alpha-Al2O3, (O(i)–Ga(Al)) defect complex, charge -2, atom: Ga with 7 O at 1.89 to 2.33 Å, part of the defect; HSE06 ΔSCF on r2SCAN geometries (remark: such values missed their lab check, which had only other elements); Ga 2p core-level binding energy shift relative to substitutional Ga on the Al site in charge state 0 -0.71 eV
tetragonal (P42/nmc) HfO2 with Al on 6.25% of the cation sites and Ta on 6.25% of the cation sites, clamped to the polar phase's (001) plane at -2% biaxial strain, in its own lowest orientation, one quasi-random Hf28Al2Ta2O64 cell; r2SCAN+rVV10 (remark: the tetragonal cell is distorted, and is tetragonal only on average); mean BEC of Al 3.25 e; mean BEC of Hf 5.14 e; mean BEC of Ta 6.12 e; mean BEC of O -2.54 e
a-SiCN:H with 39 at.% H (modeled as Si36N22C28H54), reaction Si-N + CH3OH → Si-OCH3 + H-N of one molecule with one Si-N bond, reaction at one typical 1.76 Å bond, where the attacked Si has 4 N ligands and the departing N binds 1 H and 2 Si at 112° and 113° to that bond; transition-state theory on r2SCAN+rVV10 (remark: not checked against measurements; the glass is a bond-switching model; the highest of 2 saddles; no tunnelling or back reaction); log₁₀(k0/s⁻¹) at 25 °C, with the zero-point term absorbed into the prefactor k0 10.3; log10 of the first-order rate constant in s⁻¹ at 400 °C for a molecule adjacent to the bond -11.5; decadic logarithm of the rate in s⁻¹, normalised per bond, with the dissolved molecules in equilibrium with 1 bar of gas at 400 °C -15.0; log₁₀(k0/s⁻¹) at 400 °C, with the zero-point term absorbed into the prefactor k0 10.6; log10 of the first-order rate constant in s⁻¹ at 900 °C for a molecule adjacent to the bond -2.0; decadic logarithm of the rate in s⁻¹, normalised per bond, with the dissolved molecules in equilibrium with 1 bar of gas at 900 °C -7.3
Al-doped m-Hf0.5Zr0.5O2 (P21/c), 18.8 cat% Al, with 4.69% compensating O vacancies, zero pressure, one Hf13Zr13Al6O61 SQS; HSE06 on r2SCAN+rVV10 geometries (remark: not checked against measurements); computed bandgap (counting any defect levels) 5.45 eV
sixth intermediate in the aqueous cleavage of the Si-N bond of Si(NH2)2F-NHSiH3 (a cluster model of silicon nitride) by H2O2 (keeping its O-O bond), 3 further explicit waters, etchant at 1 mol/L, associative path; at this point: adduct; ωB97M-V/SMD//B3LYP-D4; Si-N Wiberg bond order (bond to the leaving group) 0.43; net atomic charge of the silicon centre from intrinsic atomic orbitals 1.80 e; IAO atomic charge on the departing N atom -0.94 e
amorphous In-Ga-Zn-O (In:Ga:Zn = 3:1:2), O atom (bonded to 4 In; 2.81 Å from the defect) at an O vacancy (charge +2; the missing O was bonded to 3 In and 1 Zn; nearest metals In at 2.4 Å, In at 2.5 Å, In at 2.6 Å, Zn at 2.8 Å and In at 3.5 Å); r²SCAN (remark: such values missed their lab check; a learned potential made the glass); nuclear quadrupole coupling constant C_Q of ¹⁷O 2.93 MHz; ηQ 0.52
gaseous SiH3(dmp), name: (3-dimethylaminopropyl)silane; binary-encounter-Bethe (BEB) theory on Hartree-Fock orbitals with an ωB97M-V threshold (remark: not checked against measurements); ionization rate constant Kiz for Maxwellian electrons at Te = 2 eV 4.8e-16 m³/s; ionization rate constant Kiz for Maxwellian electrons at Te = 3 eV 3.7e-15 m³/s; ionization rate constant Kiz for Maxwellian electrons at Te = 5 eV 2.4e-14 m³/s; ionization rate constant Kiz for Maxwellian electrons at Te = 10 eV 1.3e-13 m³/s
bare TiN(100), inhibitor layer of butanoic acid (bound by nPrCOOH → C4H7O2* + ½ H2), 1.78 nm² cell; r2SCAN+rVV10 (remark: this method missed its lab check on layers' densities and losses; its electronic state is in doubt); reaction energy per molecule for raising the grafting density from 3.9 to 4.5 nm⁻² -2.48 eV; reaction energy per molecule for raising the grafting density from 4.5 to 5 nm⁻² -2.69 eV; reaction energy per molecule for raising the grafting density from 5 to 5.6 nm⁻² -2.23 eV; reaction energy per molecule for raising the grafting density from 5.6 to 6.2 nm⁻² 0.61 eV
Pca2_1 ZrO2 (110) slab in vacuum (8 cation layers), polarization axis c, -1.5% applied biaxial strain, adsorbate-free; one-shot HSE06 on r2SCAN+rVV10 orbitals and geometries (remark: this method missed its lab check; the k-mesh can miss a band edge); bulk-referenced ionization potential (average of the two surfaces) 6.84 eV
monoclinic HfO2, Na(Hf) center, spin-polarized, total moment 0 μB at charge state -1 and 1 μB at charge state -2; DD-r2SCAN (remark: one charge is never the lowest (negative U)); configuration coordinate displacement ΔQ for the -1/-2 transition 7.03 amu^½ Å; max. atomic displacement, -1/-2 1.51 angstrom
the second transition state in the aqueous cleavage of the Ge-Si bond of Ge(SiH3)(OH)2-SiH3 (a cluster model of SiGe) by F⁻, 3 further explicit waters, etchant at 1 mol/L, associative path; at this point: Ge-Si breaks; ωB97M-V/SMD//B3LYP-D4; Ge-Si Wiberg bond order (bond to the leaving group) 0.08; net atomic charge of the germanium centre from intrinsic atomic orbitals 1.35 e; IAO atomic charge on the departing Si atom -0.29 e
isolated neutral Co–In diatomic system, state: lowest found, energy reference: free atoms; scalar-relativistic CCSD(T) (remark: not checked against measurements; less sure, as one determinant describes the pair poorly); interaction energy at a separation of 1.2 Å 63.84 eV; interaction energy at a separation of 1.4 Å 26.30 eV; interaction energy at a separation of 1.8 Å 3.966 eV
diamond cubic Si, (N(Si)–N(Si)) defect complex, most favourable atomic arrangement for each defect charge; HSE; change in defect formation energy at -1.5% volumetric strain under hydrostatic deformation, charge state 0 -375 meV; change in defect formation energy at +1.5% volumetric strain under hydrostatic deformation, charge state 0 358 meV; E_f(ε) − E_f(0) for charge state q = 0, biaxial strain ε = -2% in the (001) plane, most favorable orientation -658 meV; E_f(ε) − E_f(0) for charge state q = 0, biaxial strain ε = +2% in the (001) plane, most favorable orientation 574 meV; change in defect formation energy at -1% strain under uniaxial stress along [110] for charge state 0, most favorable orientation -265 meV; change in defect formation energy at +1% strain under uniaxial stress along [110] for charge state 0, most favorable orientation 21 meV
hydrogen interstitial in the subsurface region of Al(111), energetically most favourable site up to 2.15 Å into the slab, at 2.0 H atoms per square nanometre; r2SCAN+rVV10 on rescaled rev-vdW-DF2 geometries (remark: the same calculation in rev-vdW-DF2 missed its lab check on pure metals); absorption energy per H atom with respect to H2 gas (negative when exothermic) 0.74 eV; energy referenced to hydrogen adsorbed on the surface 0.52 eV
La,Sc-codoped m-Hf0.5Zr0.5O2 (P21/c), 3.12% La and 3.12% Sc per cation site, compensating V_O on 1.56% of O sites, zero pressure, one Hf15Zr15LaScO63 SQS; HSE (remark: not checked against measurements); shortest cell edge in the pseudocubic setting 5.151 angstrom; intermediate edge length of the pseudocubic cell 5.199 angstrom; max(apc, bpc, cpc) 5.323 angstrom
amorphous Si3N4 with 4.3 NH2 and 4.3 NH per nm², reaction [C2H3O2]* + Ru(C6H6)(chd) → [C2H3O2]Ru(C6H6)* + chd (Ru(C6H6)(chd) = (benzene)(1,3-cyclohexadiene)ruthenium) at a full inhibitor layer of acetic acid (bound by AcOH + NH2* → C2H3O2* + NH3; 4.3 per nm²), less one molecule per cell,, 1.16 nm² cell; r2SCAN+rVV10 (remark: not checked against measurements; from a constrained structure, not a true saddle; its edge-sharing tetrahedra may be unusually reactive; one patch of a glass that a learned potential made; the slab has a lower form; the true top may be higher); ΔETS (vs. separated reactants) 2.14 eV; activation barrier relative to the adsorbed state 3.00 eV
Co at the coincidence interface of Cu(111) with cubic (3C) SiC(111) terminated by Si, 0.72 nm² of interface per solute atom, surface cell ratio 13:9, relative rotation 13.9°, residual SiC strain -1.4% / -1.4%; RPBE (remark: the same calculation in r2SCAN missed its lab check; an idealized interface, with no sites tried inside the SiC; the conductor would break within itself first); solute-induced change in the work of separation per solute atom in the Rice-Wang model, solute on the Cu side after fracture (negative = embrittling) 0.42 eV
pseudomorphic Re overlayer on Ir(100); GGA-PBEsol (remark: the same calculation in r2SCAN+rVV10 missed its lab check on wetting); ΔEf (ML 1) per atom vs. unstrained bulk metal, negative for wetting 0.35 eV; energy cost per atom of growing monolayer 2 from strain-free bulk metal -0.02 eV; energy cost per atom of growing monolayer 3 from strain-free bulk metal -0.03 eV; formation energy of the first monolayer per unit area, from the bulk metal and the bare substrate 0.76 J/m²; binding energy per atom of the first monolayer relative to free atoms (positive = bound) 8.44 eV; burial energy per atom of the first monolayer, below the substrate's top layer -0.99 eV
SiClI2* dissociation into SiClI* and I* on the Si-terminated C49-TiSi2(021) surface (a < c < b); harmonic transition-state theory on RPBE//rev-vdW-DF2 (remark: the surface itself rearranges; an adsorbate has partly split; the barrier may be far too high, as the path may not begin at the reactant's lowest pose); base-10 logarithm of the forward reaction rate constant in s⁻¹ at 200 °C 12.0; base-10 logarithm of the forward reaction rate constant in s⁻¹ at 300 °C 12.2; base-10 logarithm of the forward reaction rate constant in s⁻¹ at 400 °C 12.4
GaAs (space group #216), Mg_Ga at the (111) intrinsic stacking fault, charge state -1; r2SCAN (VASP); net atomic charge of Mg from Bader analysis, site nearest the fault plane 1.5 e; minimum Mg–As separation for the site nearest the fault plane 2.545 angstrom; distance of the Mg atom from its nominal position when occupying the site nearest the fault plane 0.01 angstrom; QTAIM charge of Mg at a site remote from the fault 1.5 e; distance from Mg to its nearest As neighbor in the bulk-like region far from the fault 2.533 angstrom; off-site shift Δr(Mg) at a site remote from the fault 0.00 angstrom
oxygen-modified ML MoS2 (8.6 S/nm² replaced, each by 2 O), removal of one surface atom as MoO3(g), lateral cell area of 1.40 nm²; HSE06//r2SCAN+rVV10 (remark: not checked against measurements; a rebuilt layer, which a real surface needn't reach; an upper bound); minimum removal energy over the sites sampled, any ligands coming from the surface 4.11 eV
a free-standing (001) film of 6 cation layers cut from polar orthorhombic (Pca21) ZrO2, polar axis c, 1×2 cell, with 2 × (OH⁻ added on the positive face and H⁺ added on the negative face), doped with 1 Al for Zr and 1 interstitial H per 53 Å² cell, dopants in the middle layers; one-shot HSE06 on r2SCAN+rVV10 orbitals and geometries (remark: not checked against measurements; sensitive to the arrangement of H; the k-mesh can miss a band edge); ionization potential (IP) on the positive-polarization side 7.69 eV; E_vac − E_VBM at the negative polar surface 6.63 eV; electron affinity (positive polarization face) 2.36 eV; electron affinity E_vac − EC on the side with negative bound polarization charge 1.30 eV; computed bandgap (counting any surface states) 5.33 eV
gas-phase reaction e + TiF3(NH2) → NH2⁺ + TiF3 + 2e; ωB97M-V//ωB97X-D3(BJ) (remark: not checked against measurements); thermodynamic threshold (T = 0 K) 14.52 eV
reaction NiCp(NO)(g) + 7/2 SiH2I2(g) → NiSi2(s) + CpH(g) + 3/2 SiI2(g) + 1/2 N2(g) + H2O(g) + 4 HI(g); ωB97M-V with measured sublimation enthalpies and rev-vdW-DF2's formation energy of the solid (remark: this method missed its lab check); ΔH_298K for the reaction -0.67 eV
H-transfer step from adsorbed BHOH to the Mo(321) surface, BHOH* → BOH* + H*; RPBE//rev-vdW-DF2; transition-state energy relative to the adsorbed reactant 0.17 eV
zinc-blende SiC (3C, F-43m) with 6.25% Sb substitution on the C sublattice (3.0×10²¹ dopants/cm³), neutral dopants on a regular lattice, r2SCAN cell of the dopant-free crystal, SOC off; HSE06 on r2SCAN geometries (remark: this method missed its lab check); electron Drude effective mass 0.377 m₀; bare free-carrier plasmon energy 3.32 eV
amorphous In-Ga-Zn-O (In:Ga:Zn = 1:1:2), O atom (bonded to 3 Ga and 1 Zn; to 2 Ga and 1 Zn without the defect; 3.24 Å from the defect) at an O vacancy (charge 0; the missing O was bonded to 2 Ga and 1 Zn; nearest metals Ga at 1.6 Å, Ga at 1.6 Å, Zn at 2.4 Å, Zn at 3.2 Å and Zn at 3.6 Å); r²SCAN (remark: not checked against measurements; a learned potential made the glass; with the core hole its sign may differ); initial-state O 1s binding energy relative to the average for oxygen in the defect-free film 0.42 eV; initial-state contribution to the O 1s binding energy shift, referenced to the same atom with no defect present -0.07 eV
Cu2O(100) with 5.6 bridging OH/nm² (model of native copper oxide), reaction Ru(chd)(CO)3 → C9H7O3Ru* + H* (by C-H scission; Ru(chd)(CO)3 = tricarbonyl(1,3-cyclohexadiene)ruthenium), lateral cell area: 1.43 nm²; HSE06-D3(BJ)//r2SCAN+rVV10 (remark: not checked against measurements); energy of the adsorbed products relative to the separated reactants, with surface annealing -0.22 eV
anatase TiO2 supercell of 16 formula units with 1 La and 1 Ta substituting for Ti, lowest-energy configuration found, zero stress, space group C2; r2SCAN+rVV10 (remark: not checked against measurements); max. O displacement from ideal site 0.67 angstrom
single Mo adatom on 1 ML pseudomorphic Ag/Ru(0001); r2SCAN+rVV10 (remark: the added element's arrangement is assumed); shortest distance to an Ag atom at the most stable adsorption site 2.82 angstrom; height h at the preferred adsorption site, above the top atom of the clean surface 2.31 angstrom; Bader partial charge at the energetically preferred site 0.40 e; absolute value of the Hirshfeld-projected spin moment on the adatom, most stable site 4.60 μB; E(hcp) − E(fcc) 0.011 eV
amorphous phase of InGaZnO4 (270 K/ps quench), O atom (bonded to 1 In and 2 Ga; to 2 In and 2 Ga without the defect; 3.10 Å from the defect) at an O vacancy (charge 0; the missing O was bonded to 2 In and 1 Ga; nearest metals In at 1.7 Å, In at 1.8 Å, Ga at 2.4 Å, Ga at 3.5 Å and In at 3.7 Å); r²SCAN (remark: such values missed their lab check; a learned potential made the glass; includes a lasting rearrangement of the glass); nuclear quadrupole coupling constant C_Q of ¹⁷O 2.97 MHz; ηQ 0.70
H-transfer step from adsorbed CH3C(CH2)CH3 to the Rh(111) surface, CH3C(CH2)CH3* → CH3C(CH)CH3* + H*; r2SCAN+rVV10//rev-vdW-DF2 (remark: the same calculation in rev-vdW-DF2 missed its lab check; the slab's lower magnetic state isn't used); transition-state energy relative to the adsorbed reactant 0.39 eV; ETS relative to the gas-phase reactant -1.23 eV